When As substituting for S (site 5 of 6) in Cd2ZnS3 (Cm) (1 in 18) is calculated with r2SCAN, the lattice parameter along the a axis is 15.08 angstrom, the b-axis lattice constant is 4.055 angstrom, the lattice parameter c is 9.566 angstrom, the mean distance between the dopant and its 4 nearest neighbours is 2.510 angstrom and the relative change in volume per atom is 0.828 %.

We ran SCAN on Ag substituting for Zn in MgNi4Zn (F-43m) (1 in 4) (remark: doubtful: it includes the strain energy of another functional's geometry) and found that its substitutional energy is 0.43 eV.

When the neutral v(In) defect in monoclinic InAl5As6 (C2) (supercell of 48 atoms) is calculated with HSE06, the calculated largest gap near EF is 1.120 eV, the calculated energy of the lowest unoccupied state relative to the highest occupied state is 0.679 eV, the net spin magnetisation per cell is 3 μB and the maximum local spin moment is 0.336 μB.

We ran OFR2 on the Lu(Ta) defect in monoclinic TaTe4 (tantalum tetratelluride) (C2/c) (1 out of 6) (remark: doubtful: it includes the strain energy of another functional's geometry) and found that its substitutional energy is -2.04 eV.

We ran r2SCAN+D3(BJ) on the neutral O(i) defect in rhombohedral AlBNP (R3m) (supercell of 64 atoms) and found that its largest host-atom relaxation distance is 0.451 angstrom.

We ran PBEsol on the Zn(Sn) defect (next to 2 Bi, 6 Sc and 4 Sn) in tetragonal Sc2Sn3Bi (I4_1/amd) (1 out of 12) (remark: doubtful: it relaxed to a cell whose proportions differ from the given one's by over 8%) and found that its substitutional energy is 0.55 eV.

When the Mn(Mo) defect (15-fold site) in orthorhombic Mo4Ni3 (Cmmm) (1 out of 16) is calculated with PBEsol, the substitutional energy is 0.32 eV.

We ran r2SCAN+rVV10 on triclinic Ti2Pt2SeS3Te4 (P1) and found that its D_calc is 6.986 g/cm^3, its mean nearest-neighbor separation is 2.479 angstrom, its lattice parameter along the a axis is 7.026 angstrom, its b-axis lattice constant is 7.035 angstrom, its lattice parameter c is 7.276 angstrom and its average bond length from Se to its 3 closest atoms is 2.550 angstrom.

When F substituting for C in Ti3TaC (C2/m) (1 in 6) is calculated with SOGGA11 (remark: doubtful: it includes the strain energy of another functional's geometry), the substitutional energy is -0.29 eV.

When a (110) slab of tetragonal TaAu5 (P4/mmm) (slab thickness = 8.2 Å) is calculated with r2SCAN, the work function is 4.83 eV.

We ran r2SCAN+rVV10 on the neutral v(Cu) defect (next to 4 Ag, 4 Co and 4 Cu) in tetragonal CoAgCu3 (I4mm) (supercell of 25 atoms) and found that its net spin magnetisation per cell is 9.4 μB and its maximum local spin moment is 1.953 μB.

When a (110)-oriented slab of Fr2Se (around 15 angstroms thick, outermost francium swapped out for cesium) is calculated with TM, the calculated Eg (direct) is 1.372 eV.